* osarsite (OsAsS): r2SCAN mass density 10.03 g/cm³, energy above the lowest-energy combination of other phases -50 meV per atom, cohesive energy (E_coh) 5.09 eV per atom; vs measured: density = 10.03 g/cm³ (arsenopyrite type, 298 K, X-ray density)
* Mn-Fe-Al compound MnFeAl₄ (F222): r2SCAN formation energy per atom -0.19 eV per atom
* sodium barium tungsten oxide Na₂Ba₄W₂O₁₁ (Amm2): HSE06 theoretical energy band gap 4.85 eV
* lead mercury chloride Pb₂HgCl₆ (P-6): r2SCAN+rVV10 mass density 6.23 g/cm³, energy above the lowest-energy combination of other phases 50 meV per atom, cohesive energy (E_coh) 2.85 eV per atom